- In7GaP8 [F-43m, #216], at T = 300 K: r²SCAN+rVV10 phonon thermal conductivity (κph) 43 W m⁻¹ K⁻¹, isotopically pure lattice thermal conductivity 43 W m⁻¹ K⁻¹, phonon thermal conductivity for a grain size of 100 nm 11 W m⁻¹ K⁻¹, lattice thermal diffusivity 28 mm²/s, isochoric heat capacity Cv 1.50 MJ/(m³ K), heat-capacity-weighted mean anharmonic linewidth relative to frequency (%) 0.28
- Mg2Al2S5 [P-3m1, #164], at T = 600 K: r²SCAN+rVV10 κ_lat (a axis) 7.1 W m⁻¹ K⁻¹, lattice thermal conductivity along the b axis 7.1 W m⁻¹ K⁻¹
- Ba4SiP4 [P-43n], at 300 K: r²SCAN+rVV10 phonon thermal conductivity (κph) 2.4 W m⁻¹ K⁻¹, isotopically pure lattice thermal conductivity 2.4 W m⁻¹ K⁻¹, phonon thermal conductivity for a grain size of 100 nm 1.3 W m⁻¹ K⁻¹, lattice thermal diffusivity 1.9 mm²/s, isochoric heat capacity Cv 1.26 MJ/(m³ K), heat-capacity-weighted mean anharmonic linewidth relative to frequency (%) 2.5
- Zn3BeS4 [I-42m, #121], at T = 300 K: r2SCAN phonon thermal conductivity (κph) 19 W m⁻¹ K⁻¹, isotopically pure lattice thermal conductivity 20 W m⁻¹ K⁻¹, phonon thermal conductivity for a grain size of 100 nm 6.3 W m⁻¹ K⁻¹, lattice thermal diffusivity 9.7 mm²/s, isochoric heat capacity Cv 1.97 MJ/(m³ K), heat-capacity-weighted mean anharmonic linewidth relative to frequency (%) 0.74